We ran hybrid DFT (HSE06) on CaMg<sub>3</sub>H<sub>4</sub>N<sub>4</sub> (P2, no. 3) and found that its E<sub>f</sub> is -0.62 eV atom⁻¹.
When KAgF<sub>2</sub> (P6<sub>3</sub>/mmc, no. 194) is calculated with DFT (PBEsol), the mean high-frequency relative permittivity is 2.791, the isotropically averaged refractive index n(λ → ∞) is 1.671 and the n<sub>e</sub> − n<sub>o</sub> is -0.042.
We ran HISS on Mg<sub>4</sub>Pt<sub>3</sub>AuAlGa (P1, no. 1) and found that its DOS near E<sub>F</sub> (about ±0.4 eV) is 0.251 states/eV per atom and its ΔE<sub>mix</sub> vs. C2 Mg<sub>4</sub>Pt<sub>3</sub>AuGa<sub>2</sub> and C2 Mg<sub>4</sub>Pt<sub>3</sub>AuAl<sub>2</sub> is -0.822 meV atom⁻¹.
When MgScPt (P2<sub>1</sub>/m, no. 11) is calculated with PET-MAD-S 1.6 (machine-learned potential), the volume is 18.5 Å3/atom.
When ZnHg<sub>4</sub>Se<sub>5</sub> (I-4, no. 82) is calculated with hybrid DFT (HSE06) (remark: doubtful: the gap is so narrow that the bands may be inverted), the m<sub>e</sub>* is 0.02 mₑ.
We ran DFT (PBEsol) on GaAl3As2Bi2 (Cm) and found that its E<sub>f</sub> is -0.10 eV atom⁻¹.
When YWN<sub>3</sub> (R3c, no. 161) ([11-20] axis strained by -3%, remaining dimensions unchanged) is calculated with DFT (r2SCAN), the static k value is 66.1.
When VF2Cl2 (P2/c) (at 4.5 GPa) is calculated with r2SCAN+D3(BJ) (remark: doubtful: two programs disagree under rVV10), the b lattice parameter is 7.222 angstrom, the shortest F nearest-neighbour distance is 1.864 angstrom and the longest center-to-vertex distance in the F coordination polyhedron is 1.864 angstrom.